DFT results

Q: What does r2SCAN meta-GGA give for Ar migration by the interstitial mechanism in ZrN in Fm-3m (at rest Ar takes a site of N and pushes that atom out, at the highest saddle for diffusion in three dimensions, Ar next to 4 N and 6 Zr, host N displaced off the lattice sites)?
A: The Bader charge of Ar is -0.30 e and the Bader volume of Ar is 14.7 Å³.

Q: What does r2SCAN meta-GGA give for interstitial H in non-crystalline In-Sn oxide of metal ratio In:Sn = 9:1 (remark: a learned potential made the glass; not checked against measurements; the RPA puts such levels lower in energy; some of its traps are shallow in r2SCAN, and may ionise in a larger cell)?
A: The standard deviation over sites of the transition level (+1/-1) is 0.26 eV and the standard deviation over sites of the transition level (+1/-1, after any downhill hop at each charge) is 0.26 eV.

Q: What does r2SCAN meta-GGA give for amorphous TaC with one added Si atom (relaxed from the largest voids, mean over sites) (remark: not checked against measurements; a learned potential made the glass; the glass settled further at some sites; an estimate, as the glass settled further at some sites)?
A: The solution energy (against bulk Si) is 0.35 eV.

Task: estimate the HSE06-D3(BJ)//r²SCAN+rVV10 result for the etch step (*O)3Si(NH2) + HF(g) → (*O)3SiF + NH3(g) (HF replacing NH2, with a neighbouring group of the surface as the proton's relay) on α-cristobalite SiO2(101) with 4.9 NH2 per nm² (1.63 nm² cell) (remark: not checked against measurements; the surface is metastable, as it has a lower form).
Answer: adsorption energy before reaction (negative if bound) -0.66 eV, reaction energy (from the separated reactants to the separated products) -0.75 eV, reaction energy (from the separated reactants to the adsorbed products, before desorption) -1.04 eV and desorption energy of the gaseous product 0.29 eV

Task: estimate the rev-vdW-DF2 result for the C2H5-covered Al/Cu-terminated η2-CuAl(001) surface (axes b < c < a) (1.23 nm² cell) (remark: the surface itself rearranges; a forced packing, past saturation).
Answer: work function (8.9 per nm²) 4.37 eV and mean Bader charge per adsorbate (8.9 per nm²) -0.66 e

Task: estimate the PBEsol on HSE06 geometries result for interstitial O (charge 0; 0.8 Å into the Si from the Si/SiO2 interface at the channel's upper face; nearest its centre are O at 0.0 Å, Si at 1.6 Å and Si at 1.6 Å) in a stack of HfO2/SiO2 gate stack on Si(001) (remark: atoms' shifts narrowly missed their lab check; one small model of the interface).
Answer: initial-state Si 2p binding-energy shift caused by the defect (one atom 1.6 Å from the defect's centre, the lower in value of 2 sorts there) -0.04 eV, initial-state Si 2p binding-energy shift caused by the defect (one atom 1.6 Å from the defect's centre, the higher in value of 2 sorts there) 0.42 eV, initial-state O 1s binding-energy shift caused by the defect (one atom 2.6 Å from the defect's centre, the lower in value of 2 sorts there) -0.08 eV, initial-state O 1s binding-energy shift caused by the defect (one atom 2.6 Å from the defect's centre, the higher in value of 2 sorts there) 0.01 eV, initial-state O 1s binding-energy shift caused by the defect (one atom 3.1 Å from the defect's centre) 0.02 eV and initial-state Si 2p binding-energy shift caused by the defect (one atom 3.1 Å from the defect's centre) -0.21 eV

Q: What does PW6B95-D3(BJ)//ωB97X-D3(BJ) give for the vapor-phase oxidative addition (OA) step Pt(CH3)2(CO)2 + CH3OH → PtH(CH3O)(CH3)2(CO)2 (remark: the same calculation in ωB97M-V missed its lab check on activation energies)?
A: The activation enthalpy at 298 K (from separated reactants, singlet path) is 281.4 kJ/mol.

Task: estimate the r²SCAN+rVV10 result for the reaction O-H* + VOCl3 → O-VOCl2* + HCl (first ligand exchange) on hydroxylated monoclinic HfO2(-111) with 2.3×10¹⁴ cm⁻² terminal and 2.3×10¹⁴ cm⁻² bridging OH groups (1.31 nm² cell) (remark: the saddle covers only part of the step; the saddle may be that of another motion).
Answer: Bader charge of the reacting H atom at the transition state 0.60 e, Bader charge of the reacting V atom at the transition state 2.10 e and Bader charge of the reacting Cl atom at the transition state -0.52 e